Simulation summary

When WC-type osmium monoboride is calculated with DFT (PBEsol), the ρ is 16.35 g cm⁻³ and the total DOS at the Fermi energy is 0.27 per eV per atom.

We ran r2SCAN meta-GGA on ordered Ba0.5Sr0.5Mg2N2 (P-3m1) and found that its ρ is 4.18 g cm⁻³, its energy above the lowest-energy combination of other phases is 37 meV/atom and its cohesive energy is 3.79 eV per atom.

When BeMoZn (Imma) is calculated with DFT (PBE), the ρ is 7.72 g cm⁻³, the energy above the lowest-energy combination of other phases is 79 meV/atom, the cohesive energy is 3.81 eV per atom and the total DOS at the Fermi energy is 0.27 per eV per atom.

When Al2Cu9LiZn7 (R3m) is calculated with r2SCAN meta-GGA, the ρ is 7.60 g cm⁻³ and the energy above the lowest-energy combination of other phases is 25 meV/atom.

When MoO6Te (R-3) is calculated with r2SCAN+rVV10, the ρ is 5.64 g cm⁻³ and the cohesive energy is 4.70 eV per atom.

We ran r2SCAN+rVV10 on ordered LiSn0.5Ge0.5S2 (I-42m) and found that its ρ is 3.45 g cm⁻³, its energy above the lowest-energy combination of other phases is 30 meV/atom and its cohesive energy is 3.76 eV per atom.

When PdRaTl (P-62m) is calculated with r2SCAN meta-GGA, the ρ is 10.00 g cm⁻³, the energy above the lowest-energy combination of other phases is 20 meV/atom, the cohesive energy is 3.00 eV per atom and the total DOS at the Fermi energy is 0.58 per eV per atom.

We ran r2SCAN+rVV10 on SrNb6O (P4/nmm) and found that its ρ is 7.69 g cm⁻³, its energy above the lowest-energy combination of other phases is 169 meV/atom, its cohesive energy is 6.27 eV per atom and its total DOS at the Fermi energy is 1.12 per eV per atom.

When SrInAl (Pnma) is calculated with DFT (PBE), the ρ is 4.58 g cm⁻³, the energy above the lowest-energy combination of other phases is 18 meV/atom, the cohesive energy is 2.80 eV per atom and the total DOS at the Fermi energy is 0.30 per eV per atom.

When CdF4Rb2 (I4/mmm) is calculated with r2SCAN meta-GGA, the ρ is 4.41 g cm⁻³, the energy above the lowest-energy combination of other phases is -2 meV/atom and the cohesive energy is 3.63 eV per atom.

When AgSnTm (P63mc) is calculated with r2SCAN meta-GGA, the ρ is 9.51 g cm⁻³, the energy above the lowest-energy combination of other phases is -93 meV/atom and the total DOS at the Fermi energy is 0.12 per eV per atom.

When α-iron(III) oxide is calculated with r2SCAN meta-GGA, the ρ is 5.32 g cm⁻³, the energy above the lowest-energy combination of other phases is -80 meV/atom and the cohesive energy is 5.26 eV per atom. Experiment gives Fe2O3 (R-3c) a density of 5.3 g/cm³ (native mineral) and a cohesive energy of 2404.3 kJ/mol (298.15 K, atomisation enthalpy at 298 K).

We ran r2SCAN+D4 on S2Te4Zr3 (P3m1) and found that its ρ is 5.45 g cm⁻³, its energy above the lowest-energy combination of other phases is 12 meV/atom and its total DOS at the Fermi energy is 0.11 per eV per atom.

When titanium monoxide (TiO) (Pm-3m) is calculated with r2SCAN+rVV10, the ρ is 4.79 g cm⁻³, the energy above the lowest-energy combination of other phases is 157 meV/atom, the cohesive energy is 6.60 eV per atom and the total DOS at the Fermi energy is 0.57 per eV per atom. In experiments on TiO (cubic, Fm-3m), the cohesive energy is 6.42 eV per atom (atomization enthalpy at 298 K, thermochemical cycle). In experiments on TiO (phase not stated), the density is 4.88 g/cm³.

When AuMn2Pt (P4/mmm) is calculated with DFT (PBE), the ρ is 13.38 g cm⁻³, the energy above the lowest-energy combination of other phases is 47 meV/atom, the cohesive energy is 4.32 eV per atom and the total DOS at the Fermi energy is 0.40 per eV per atom.

When NO3PTi (Ama2) is calculated with r2SCAN+D4, the ρ is 3.64 g cm⁻³ and the energy above the lowest-energy combination of other phases is 22 meV/atom.

When α-cristobalite silicon dioxide (P41212) is calculated with r2SCAN+rVV10, the ρ is 2.47 g cm⁻³, the energy above the lowest-energy combination of other phases is 16 meV/atom and the cohesive energy is 6.54 eV per atom. As measured, SiO2 (P41212) has a density of 2.26 g/cm³ (cristobalite, X-ray density, phase in fly ash sintered at 1200 C, X-ray diffraction) and a cohesive energy of 6.4 eV per atom (α-cristobalite).

When LiIrSn4 (I4/mcm) is calculated with r2SCAN meta-GGA, the ρ is 8.96 g cm⁻³, the energy above the lowest-energy combination of other phases is -23 meV/atom, the cohesive energy is 3.91 eV per atom and the total DOS at the Fermi energy is 0.20 per eV per atom.

We ran DFT (PBEsol) on La2Ni2Br (Ama2) and found that its ρ is 6.68 g cm⁻³ and its total DOS at the Fermi energy is 0.69 per eV per atom.

We ran DFT (PBEsol) on pyrite-type platinum dibismuthide (Pa-3) and found that its ρ is 13.41 g cm⁻³ and its total DOS at the Fermi energy is 0.30 per eV per atom. Experimentally, it has a density of 13.526 g/cm³ (pyrite, 298 K).

When chrome carbide (Cr3C2) (Cmcm) is calculated with DFT (PBEsol), the ρ is 6.89 g cm⁻³ and the total DOS at the Fermi energy is 0.68 per eV per atom. As measured, Cr3C2 (orthorhombic, Pnma) has a density of 6.7 g/cm³ (X-ray density).

We ran r2SCAN+rVV10 on BaS2 (C2/c) and found that its ρ is 3.82 g cm⁻³, its energy above the lowest-energy combination of other phases is 6 meV/atom and its cohesive energy is 4.48 eV per atom. In the lab, BaS2 (C2/c) shows a density of 3.84 g/cm³ (YbS2 type, single crystal, X-ray density, X-ray diffraction).

When Ga2ZnZr (P42/mmc) is calculated with r2SCAN meta-GGA, the ρ is 7.45 g cm⁻³, the cohesive energy is 3.74 eV per atom and the total DOS at the Fermi energy is 0.234 per eV per atom.

When ordered GeTe0.5Se0.5 (Cm) is calculated with r2SCAN meta-GGA, the ρ is 5.64 g cm⁻³ and the cohesive energy is 3.23 eV per atom.

When MgO3Ti2 (R-3m) is calculated with r2SCAN meta-GGA, the ρ is 4.94 g cm⁻³, the energy above the lowest-energy combination of other phases is 77 meV/atom and the cohesive energy is 6.05 eV per atom.

We ran r2SCAN meta-GGA on Cd2Tm2Zn15 (R-3m) and found that its ρ is 8.47 g cm⁻³, its energy above the lowest-energy combination of other phases is 14 meV/atom and its total DOS at the Fermi energy is 0.22 per eV per atom.

When FLi2MnO2 (C2/m) is calculated with r2SCAN+U, the ρ is 3.73 g cm⁻³ and the energy above the lowest-energy combination of other phases is 20 meV/atom.

When BiClF2 (R3m) is calculated with r2SCAN+rVV10, the ρ is 6.48 g cm⁻³, the energy above the lowest-energy combination of other phases is 36 meV/atom and the cohesive energy is 3.53 eV per atom.

When C3KPtSb (P-3m1) is calculated with r2SCAN meta-GGA, the ρ is 5.98 g cm⁻³, the energy above the lowest-energy combination of other phases is 60 meV/atom, the cohesive energy is 5.56 eV per atom and the total DOS at the Fermi energy is 0.38 per eV per atom.

When NbVO5 (Cc) is calculated with r2SCAN meta-GGA, the ρ is 3.69 g cm⁻³, the energy above the lowest-energy combination of other phases is 22 meV/atom and the cohesive energy is 6.31 eV per atom.

When Al2Ca3Ge4O14 (P321) is calculated with r2SCAN meta-GGA, the ρ is 4.17 g cm⁻³, the energy above the lowest-energy combination of other phases is 65 meV/atom and the cohesive energy is 5.58 eV per atom.

When alpha-tungsten(VI) oxide (P4/nmm) is calculated with r2SCAN meta-GGA, the ρ is 6.91 g cm⁻³, the energy above the lowest-energy combination of other phases is 9 meV/atom and the cohesive energy is 6.41 eV per atom. In the lab, WO3 (P21/c) shows a density of 7.16 g/cm³ (specific gravity) and a cohesive energy of 2439.8 kJ/mol (atomisation enthalpy at 298 K).